First-principles data

DFT (PBEsol) predicts that a (101̄0)-cut slab of Co₃AuSn₂ (thickness ≈ 11 Å, indices referred to the ordered cell, In substituted for the outermost Sn) has a mean nearest-neighbour distance of 2.551 Å, an out-of-plane distance between the outermost atoms of 10.10 Å and a nearest-neighbour distance from a substitution site to the rest of the slab of 2.600 Å.
DFT (PBEsol) gives a (0001) film of Ba (about 14 Å thick, with Sr for the outermost Ba) a mean nearest-neighbour distance of 4.195 Å, an out-of-plane distance between the outermost atoms of 10.29 Å and a nearest-neighbour distance from a substitution site to the rest of the slab of 4.195 Å.
DFT (r2SCAN) predicts that the (001) surface of Mg₃PtPd in Cmcm (9.1 Å thick layer) has a mean nearest-neighbour distance of 2.648 Å, a z_max − z_min of the slab's atomic positions of 7.187 Å and a min. internuclear distance of 2.558 Å.
DFT (PBEsol) predicts that the (112̄0) surface of RhCoPt₂ in R3̄m (8.1 Å thick layer) has a mean nearest-neighbour distance of 2.529 Å, a z_max − z_min of the slab's atomic positions of 6.646 Å and a min. internuclear distance of 2.412 Å.
DFT (r2SCAN) predicts that the (100) surface of TaV5C4 in C2/m (18.4 Å film) has a mean nearest-neighbour distance of 2.018 Å, a z_max − z_min of the slab's atomic positions of 16.84 Å and a min. internuclear distance of 1.959 Å.
DFT (r2SCAN) gives the (101̄0) surface of ScPd₄Ga₂Al in R3̄m (6.3 Å thick layer) a mean nearest-neighbour distance of 2.557 Å, a z_max − z_min of the slab's atomic positions of 5.144 Å and a min. internuclear distance of 2.406 Å.
hybrid DFT (HSE06) gives the (010) surface of K₂VCl₃F in Immm (9.8 Å thick layer) (remark: not the ground state) a mean nearest-neighbour distance of 2.554 Å, a z_max − z_min of the slab's atomic positions of 8.018 Å and a min. internuclear distance of 2.080 Å.
hybrid DFT (HSE06) predicts that the (100) surface of ordered GaP₀.₆As₀.₄ in Imm2 (5.9 Å thick layer) has a mean nearest-neighbour distance of 2.363 Å, a z_max − z_min of the slab's atomic positions of 4.498 Å and a min. internuclear distance of 2.326 Å.
DFT (r2SCAN) gives the (100) surface of Pt₂Cu in Cmcm (3.8 Å thick layer) a mean nearest-neighbour distance of 2.557 Å, a z_max − z_min of the slab's atomic positions of 2.494 Å and a min. internuclear distance of 2.557 Å.
DFT (r2SCAN) predicts that the (110) surface of NiBiTe in Pmn2₁ (12.7 Å thick layer) has a mean nearest-neighbour distance of 2.570 Å, a z_max − z_min of the slab's atomic positions of 11.00 Å and a min. internuclear distance of 2.494 Å.
DFT (r2SCAN) predicts that the (010) surface of Y₃Ag₂Si₄ in C2/m (8.4 Å thick layer) has a mean nearest-neighbour distance of 2.569 Å, a z_max − z_min of the slab's atomic positions of 6.523 Å and a min. internuclear distance of 2.320 Å.
DFT (r2SCAN) gives the (010) surface of Sc3In2Te6 in C2/m (12.3 Å film) a mean nearest-neighbour distance of 2.893 Å, a z_max − z_min of the slab's atomic positions of 10.91 Å and a min. internuclear distance of 2.758 Å.
DFT (r2SCAN) predicts that the (112̄0) surface of Zr₂InN in R3̄m (9.8 Å thick layer) has a mean nearest-neighbour distance of 2.413 Å, a z_max − z_min of the slab's atomic positions of 8.312 Å and a min. internuclear distance of 2.108 Å.
hybrid DFT (HSE06) predicts that the (11-20) surface of KLi2LuSb2 in P-3m1 (9.2 Å film) has a mean nearest-neighbour distance of 2.869 Å, a z_max − z_min of the slab's atomic positions of 7.681 Å and a min. internuclear distance of 2.672 Å.
DFT (PBEsol) gives a (100)-cut slab of Au₂Ag₃ (around 10 angstroms thick, outermost silver swapped out for copper) a mean nearest-neighbour distance of 2.633 Å, an out-of-plane distance between the outermost atoms of 6.970 Å and a nearest-neighbour distance from a substitution site to the rest of the slab of 2.608 Å.
DFT (r2SCAN) gives the (001) surface of Pt2Pd5 in C2/m (6.1 Å film) a mean nearest-neighbour distance of 2.683 Å, a z_max − z_min of the slab's atomic positions of 4.987 Å and a min. internuclear distance of 2.663 Å.